Simulation summary

* rhombohedral Ca2HgUS6 [R3]: r2SCAN+rVV10 mean Bader basin volume (Ca) 13.5 Å³, mean Bader basin volume (Hg) 25.7 Å³, mean Bader basin volume (U) 17.4 Å³, mean Bader basin volume (S) 30.9 Å³
* tetragonal Ba2In2Sn5 [P4/mmm], Mössbauer hyperfine parameters of 119Sn: r²SCAN mean isomer shift against CaSnO3 or SnO2 2.59 mm/s
* BaPt2InSn [P4/nmm]: r²SCAN unscreened plasma energy of free electrons 4.25 eV, least unscreened plasma energy over polarisations 2.46 eV, lowest plasmon 11.04 eV, plasmonic quality −ε1/ε2 at 633 nm 0.91, sunlight absorbed by an opaque piece 36 %, daylight through a 10 nm film 39 %
* Ba2In6Ge3 [P-62m]: r²SCAN states at the Fermi level 0.46 per eV per atom